{"compound": "Ag3Mg", "system": "slab cut parallel to the (0001) plane, ~7 Å thick", "method": "WC", "calculated band gap [eV]": 0.00}
{"compound": "orthorhombic GaIn3TeSe3", "space_group": "Pmn21", "system": "neutral interstitial Ga, 32-atom supercell, referenced to the pure elements", "method": "OFR2", "remark": "doubtful: it includes the strain energy of another functional's geometry", "formation energy [eV]": 1.15}
{"compound": "CaZnAs", "space_group": "C2/m", "system": "(010) surface, 10.5 Å film", "method": "LDA", "remark": "doubtful: it includes the strain energy of another functional's geometry", "surface energy [J/m²]": 0.81}
{"compound": "monoclinic NbZrTe4", "space_group": "C2/m", "system": "neutral Nb vacancy, 36-atom supercell", "method": "rVV10", "density of states within about 0.4 eV of the Fermi level [states/eV per atom]": 0.576}